{"formula": "W(110) with a (2×1) array of threefold-coordinated O adatoms at a coverage of 0.5 ML", "case": "reaction H2 → H* + H* (on the surface's metal atoms), 1.13 nm² cell, gas at 10 Pa", "xc": "transition-state theory on rev-vdW-DF2//r2SCAN+rVV10", "remark": "r2SCAN+rVV10 missed its lab check on barriers", "log10 of the surface reaction rate constant relative to the adsorbed state, k in s⁻¹, T = 250 °C": 9.4}
{"formula": "amorphous TiO2 with 4.1 OH per nm²", "case": "reaction [C5H5N]H* + Hf(NMe2)4 → [C5H5N]Hf(NMe2)3* + HNMe2 (Hf(NMe2)4 = tetrakis(dimethylamido)hafnium) at a full inhibitor layer of pyridine (bound by pyridine + H* → C5H6N*; 1.4 per nm²), 1.46 nm² cell, gas at 10 Pa", "xc": "transition-state theory on rev-vdW-DF2//r2SCAN+rVV10", "remark": "not checked against measurements; a lower path may exist; from a constrained structure, not a true saddle; one patch of a glass that a learned potential made; the reference layer relaxed to a lower form; the top may be a constrained point on the way into the layer; with estimated vibrations", "log10 of the surface reaction rate constant relative to the adsorbed state, k in s⁻¹, T = 250 °C": 6.8}
{"formula": "a-Si3N4 with 4.3 NH2/nm² and 4.3 NH/nm²", "case": "reaction [C5HF6O2]* + HfCl4 → Cl* + [C5HF6O2]HfCl3 at a full inhibitor layer of hexafluoroacetylacetone (enol) (bound by Hhfac + NH2* → C5HO2F6* + NH3; 1.7 per nm²), less one molecule per cell,, 1.16 nm² cell, gas at 10 Pa", "xc": "transition-state theory on HSE06-D3(BJ)//r2SCAN+rVV10", "remark": "not checked against measurements; from a constrained structure, not a true saddle; its edge-sharing tetrahedra may be unusually reactive; one patch of a glass that a learned potential made; other bonds change too; the slab has a lower form; with estimated vibrations", "log10 of the surface reaction rate constant relative to the adsorbed state, k in s⁻¹, T = 250 °C": -7.8}
{"formula": "a-SiO2 slab with 4.1 surface OH per nm²", "case": "reaction [C4H7O2]* + MoO2Cl2 → Cl* + [C4H7O2]MoO2Cl at a full inhibitor layer of butanoic acid (bound by nPrCOOH + OH* → C4H7O2* + H2O; 3.4 per nm²), less one molecule per cell,, 1.45 nm² cell, gas at 10 Pa", "xc": "transition-state theory on optB88-vdW//r2SCAN+rVV10", "remark": "not checked against measurements; from a constrained structure, not a true saddle; one patch of a glass that a learned potential made; the slab has a lower form; with estimated vibrations", "log10 of the surface reaction rate constant relative to the adsorbed state, k in s⁻¹, T = 400 °C": 1.6}